Calculated properties

r2SCAN+rVV10 shifted to the HSE06 gap gives MgSr₂As₂ in Cmc2₁, No. 36 a refractive index at 589 nm (along a) of 3.23, a refractive index at 589 nm (along b) of 3.25 and a refractive index at 589 nm (along c) of 3.37.
r2SCAN+rVV10 predicts that C₉H₁₄N₂O₂S in P1̄, No. 2 has an electrons per atom (filled shells, N 2p) of 3.7, a band centre from the valence band top (filled shells, N 2p) of -6.14 eV, an electrons per atom (filled shells, S 3p) of 4.4 and a band centre from the valence band top (filled shells, S 3p) of -1.18 eV.
r2SCAN+U predicts that NiFeO₅P in Pnma, No. 62 has a gap slope with pressure of 2.1 meV/GPa, a calculated gap slope with log volume of -0.32 eV, a calculated least direct gap slope with log volume of -0.27 eV, a log moment slope with log volume of 0.06 and a hydrostatic bulk modulus of 151 GPa.
r2SCAN meta-GGA gives CrBa₃N₄ in Pnma, No. 62 a mean Bader basin volume (Ba) of 24.0 Å³, a mean Bader basin volume (Cr) of 7.6 Å³ and a mean Bader basin volume (N) of 16.7 Å³.
r2SCAN meta-GGA gives AlSr₃SbO₇ in I4mm, No. 107 an electron mass (in the ab plane) of 0.47 m_e and an electron mass (along c) of 1.2 m_e.
r2SCAN meta-GGA predicts that In₂Zn₂La in I4/mmm, No. 139 has a states at the Fermi level per eV per atom of its element (La 5d) of 0.62, a states at the Fermi level per eV per atom of its element (La 4f) of 0.088, a states at the Fermi level per eV per atom of its element (Zn 3d) of 0.008, a states at the Fermi level per eV per atom of its element (In 5s) of 0.030 and a states at the Fermi level per eV per atom of its element (In 5p) of 0.23.
r2SCAN+rVV10 predicts that HgLiCsBr₄ in P2₁/m, No. 11 has a nearest neighbours (Li–Br) of 2.47 Å, a nearest neighbours (Hg–Br) of 2.53 Å and a nearest neighbours (Cs–Br) of 3.53 Å.
r2SCAN meta-GGA gives Sn₂Pt₉Zr in P4/mmm, No. 123 a states at Fermi level with spin-orbit coupling of 0.28 per eV per atom.